DFT (r2SCAN) gives rhombohedral MgTaC2 (magnesium tantalum carbide) (R-3m) a density ρ of 8.23 g/cm³, an energy above the lowest-energy combination of other phases of 345 meV atom⁻¹, a crystal binding energy relative to isolated atoms of 6.22 eV atom⁻¹ and a total density of states (TDOS) at EF of 0.35 per eV per atom.